{"compound": "ScInN2", "space_group": "C2", "method": "PET-OMAD-S (machine-learned potential)", "formation energy per atom [eV atom⁻¹]": -0.92}
{"compound": "Ga4N2PAs", "space_group": "P3m1", "system": "+2.25% uniaxial strain parallel to [0001]", "method": "DFT (PBE)", "density of states within about 0.2 eV of the Fermi energy [states/eV per atom]": 0.094, "strain-induced change in total energy [meV per atom]": 4.731, "axial stress under uniaxial loading (tensile positive) [GPa]": 3.901}
{"compound": "MnVCS", "space_group": "P3m1", "system": "+2.4% biaxial strain in (0001), no Poisson relaxation", "method": "DFT (PBE)", "density of states within about 0.2 eV of the Fermi energy [states/eV per atom]": 0.684, "spin polarization P close to the Fermi level [%]": -22.62, "highest spin magnetic moment among all atomic sites [μ_B]": 2.371}
{"compound": "TaTiC2", "space_group": "P4/mmm", "method": "DFT (LDA)", "density of states within about 0.2 eV of the Fermi energy [states/eV per atom]": 0.297, "average v_F [10⁵ m/s]": 6.928}